First-principles data

bare RuO2(110) surface, ordered monolayer of the phosphonic acid C4H11O3P (R-PO(OH)2 → RPO3H* + H*, R = butyl, H* on a surface anion) / r2SCAN+rVV10 on rev-vdW-DF2 geometries (remark: not checked against measurements; r2SCAN+rVV10's magnetism here may be an artefact; a small difference, which magnifies errors; at one density or more, not every molecule is bonded to the surface; at one density or more, a proton has passed between the heads, so the equation gives their average form; at one density or more, without spin, though the layer may be magnetic) / ΔE per added molecule (3.40 → 5.10 molecules/nm², ΔE < 0 favorable): -1.5 eV
ZB GaAs, W interstitial (W_i), M_tot = 2 μ_B at q = +2, M_tot = 1 μ_B at q = +1 / HSE06 / (+2/+1) double donor level above the valence band: 0.47 eV / (+2/+1) double donor level below the conduction band: 0.88 eV
a-SnO2:H_i, realization no. 2 of the 156-atom cell, electron chemical potential at the CBM, atomic reference ½H2 / DD-PBE0 (remark: a learned potential made the glass; not checked against measurements; includes a lasting rearrangement of the glass) / lowest formation energy over all sites for a hydroxyl next to two trapped electrons at charge -1: -1.08 eV
Ru (P63/mmc), substitutional Mn-Mn pair on Ru sites, AFM pair configuration, d = 2.67 Å vs 2.65 Å on the ideal lattice, 4 host neighbors in common, 96-site cell / RPBE on rescaled r2SCAN geometries (remark: the same calculation in r2SCAN missed its lab check on indium's pairs in Cu and Ag; the functionals find different magnetic states) / binding energy of the complex (positive if association is favoured): 0.039 eV
zinc-blende GaP (F-43m), Zn on Ga's site next to a vacancy of P, in its lowest form at each charge / r²SCAN (remark: not checked against measurements) / relaxation volume in charge state 0: -8.8 Å3 / lower bound over defect orientations of the formation energy change per unit tensile biaxial strain in the (001) plane, defect charge 0: 35 meV/% / (dE_f/dε_∥)_max over orientations, (001) biaxial strain, tension positive, q = 0: 96 meV/% / rate of change of the formation energy with uniaxial-stress tensile strain along [110], q = 0, lowest value over orientations: 6 meV/% / dE_f/dε for uniaxial stress ∥ [110] (ε > 0 in tension, q = 0, max. over orientations): 88 meV/%
hydroxylated α-Al2O3(0001), with 15.3 bridging OH per nm², band of the O-H stretch of weakly hydrogen-bonded OH bonded to two Al (one mode per cell) at the reacting site after the step O-SiMe3* + TiCl4 → O-TiCl3* + SiMe3Cl (earlier: SiMe3(NMe2) binds at O-H and loses NMe2 as HNMe2), 1.4 nm² cell / rev-vdW-DF2 (remark: not checked against measurements; the product may have lower forms) / out-of-plane IR intensity per cell: 51 km/mol
N on Si's site near the interface of pseudomorphic Si0.75Ge0.25 on Si(001), 3.1 Å into the Si0.75Ge0.25 from interface 1, at a site bonded to 4 Si / HISS (remark: one site in one model; the same calculation in HSE06 missed its lab check) / Fermi level position above the Si0.75Ge0.25 VBM where the stable charge state changes between +1 and 0: 0.12 eV / Fermi level position above the Si0.75Ge0.25 VBM where the stable charge state changes between 0 and -1: 0.89 eV
HfZrO4 (Pc), Mg on Hf's site next to Sc on Hf's site, an ordered alloy, in its lowest form at each charge / r²SCAN (remark: the pair may not be bound; not checked against measurements) / charge-state -3 relaxation volume, Fermi level pinned to the valence band edge: 4.4 Å3 / relaxation volume of the defect with charge -3, electron chemical potential at the CBM: -1.8 Å3 / rate of change of the formation energy with equibiaxial tensile strain in (001), charge -3, Fermi level at the top of the valence band: -35 meV/% / strain derivative of the defect formation energy under uniaxial tension along [100], charge state -3, Fermi level at the VBM: 48 meV/%
c-Ge (Fd-3m) at a substitutional V doping level of 6.8×10²⁰ cm⁻³ (atomic fraction 1.56%), neutral dopants in a periodic supercell, undoped r2SCAN lattice parameters, without SOC, CBM taken at L / HSE06 on r2SCAN geometries (remark: not checked against measurements) / E_V − E_F: 0.237 eV / Fermi level position below the conduction band minimum: 1.113 eV
P occupying a lattice site of Si with additional H near the interface between a film of HfO2 and its Si(001) substrate, in the silicon, 0.4 Å away from interface 1 with HfO2, top (001) face / HSE06 (remark: one site in one model; the passivant doesn't stay bonded at the defect; this method missed its lab check) / isotropic P-31 hyperfine coupling of the atom with the most spin at charge state +1: 28.8 MHz
reaction Ti(N(CH3)2)2Cl2* → Ti(CH3NCH2)(N(CH3)2)Cl2* + H* on Al-terminated γ-TiAl(110) precovered with 17.5 Al per nm², periodic surface cell of 1.37 square nanometres / harmonic transition-state theory on optB88-vdW//rev-vdW-DF2 (remark: the same calculation in rev-vdW-DF2 missed its lab check on clean surfaces' barriers; the barrier may be too high, as the path starts above the reactants' lowest state; the barrier may be too low, as DFT didn't follow the whole path; may be too fast, as any rise to the separated fragments isn't counted) / log10(k_1/s⁻¹), forward step, T = 200 °C: 5.9 / log10(k_1/s⁻¹), forward step, T = 300 °C: 7.2 / log10(k_1/s⁻¹), forward step, T = 400 °C: 8.1 / log10 of the reactive sticking probability at 300 °C: -0.8
VC (Fm-3m), B at a vacancy trap on the V sublattice / r2SCAN+rVV10 on rescaled r2SCAN geometries (remark: not checked against measurements; run without spin, though r2SCAN would give the crystal moments; the lone vacancy reconstructs, with host C displaced off the lattice sites) / log10 of the vacancy concentration per host atom required to trap 50% of the B at 100 °C: -37.6 / log10 of the vacancy concentration per host atom required to trap 50% of the B at 400 °C: -21.0 / log10 of the vacancy concentration per host atom required to trap 50% of the B at 800 °C: -13.4
wurtzite AlN, Ge atom occupying an Al lattice site next to a Si atom occupying an Al lattice site (Ge_Al–Si_Al), charge -1, spin 1/2, about Cs symmetry, nucleus: Al with 4 N at 1.87 to 1.92 Å, 2.86 Å from the atom with the most spin, mean of 2 alike / DD-PBE0 on HSE06 geometries (remark: this charge is never the stable one) / ²⁷Al nuclear quadrupole coupling constant (NQCC): -2.88 MHz / Voronoi spin population of the atom: 0.056 electrons
Ge(100)-(2×1), with one OH and one H on each dimer, and every OH on the same side of the row, band of the symmetric N-C stretch of CH3 bonded to N (3 modes per cell) at the reacting site after the step O-H* + Hf(NMe2)4 → O-Hf(NMe2)3* + HNMe2, 1.3 nm² cell / r2SCAN+rVV10 (remark: the product may have lower forms) / intensity-weighted band center in the harmonic approximation: 959 cm⁻¹ / ν̃_harm with H replaced by ²H: 829 cm⁻¹
amorphous SiO2 with 4.1 OH per nm², band of the antisymmetric N-C stretch of CH3 bonded to N (mixed with the rock of CH3 bonded to N; one mode per cell) at the reacting site before the step O-H* + (O)2Hf(C5H5)(NMe2)* → (O)3Hf(C5H5)* + HNMe2 (earlier: HfCp(NMe2)3 binds at O-H and loses NMe2 as HNMe2, then the grafted group loses NMe2 as HNMe2 to another O-H), 1.5 nm² cell / PBEsol (remark: not checked against measurements; one small patch, and a learned potential made the glass; rough, from few k-points) / absolute IR intensity A per cell (E ∥ surface, both directions summed): 52 km/mol
gas-phase reaction Ta(CH3)2Cl2I + HI → Ta(CH3)Cl2I2 + CH4 / ωB97X-D3(BJ) / reaction entropy ΔS_r (298 K, 1 bar): -3.1 J/(mol K) / zero-point energy correction to the reaction enthalpy: 11.3 kJ mol⁻¹
TaC (Fm-3m), vacancy-mediated Rh diffusion, substituting for C, as a complex with a vacant C site / r²SCAN (remark: this method missed its lab check) / E_a for diffusion at constant c_v: 2.99 eV
HCN/Si-terminated Mo3Si(110) with an N precoverage of 11.8 nm⁻², periodic surface cell of 1.35 square nanometres / rev-vdW-DF2 (remark: the surface itself rearranges; the layer rearranges into a higher form than its reference, and a lower one may exist; the layer has a lower arrangement that the search missed; may include a further rebuilding of the surface) / minimum adsorbate–surface C–Si distance: 1.82 Å / minimum adsorbate–surface C–Mo distance: 2.20 Å / minimum adsorbate–surface N–Mo distance: 2.01 Å / adsorbate C–H bond length: 1.10 Å / adsorbate C–N bond length: 1.41 Å
Au_4/F-TiN(111) (full F layer on the next N sites), most favorable adsorption geometry found, cluster unreacted with the surface / r2SCAN+rVV10 (remark: this method missed its lab check; a larger cell may hold a lower, longer shape; rests on an intact structure that is metastable against reacting with the surface; an idealized termination) / energy per atom relative to the bulk metal: 1.92 eV / average binding energy per atom of the supported cluster, free-atom reference (positive = bound): 1.90 eV / dissociation energy into adsorbed 2-atom and 2-atom clusters: 1.63 eV
H-saturated diamond(111) surface with each top C bearing one H, etch step (*C)3CH + Br(g) → (*C)3C• + HBr(g) (Br• taking H), in-plane supercell area: 0.88 nm2 / r2SCAN+rVV10 (remark: without the halogen atom's spin-orbit coupling) / ZPE correction to the reaction energy (separated reactants → separated products): -0.18 eV
clean rhodium (111) surface, ordered monolayer of the amine C6H7N (R-NH2 → RNH2*, R = phenyl), coverage 3.22 molecules nm⁻², 1 per surface cell / r2SCAN+rVV10 on rev-vdW-DF2 geometries (remark: not checked against measurements) / reaction energy per molecule relative to the uncoated surface and gas-phase molecules (negative = favorable): -1.50 eV / bare-substrate work function: 5.25 eV
CO2* → CO* + O*, Al/Cu-terminated θ-CuAl2(101) / rev-vdW-DF2 (remark: this method missed its lab check; the surface itself rearranges) / activation energy (E_a) relative to the adsorbed reactant state: 0.62 eV / transition-state level on the energy profile, with the gas-phase reactant as zero: -0.12 eV
AlI3(ad) → AlI2(ad) + I(ad) on Al/Ni-terminated NiAl(110) precovered with PF3 at 3.2 × 10¹⁴ cm⁻², periodic surface cell of 0.94 square nanometres / rev-vdW-DF2 (remark: this method missed its lab check on clean surfaces' barriers; it may split as it lands; the saddle has no imaginary mode on a rigid slab; the layer rearranges into a higher form than its reference, and a lower one may exist; an earlier saddle may be higher) / activation energy (E_a) relative to the adsorbed reactant state: 0.03 eV
amorphous In2O3 with one added Y atom, in charge state +3, mean value across supercells / r²SCAN (remark: not checked against measurements; a learned potential made the glass) / energy barrier to migrate 10 Å from the most stable site: 3.69 eV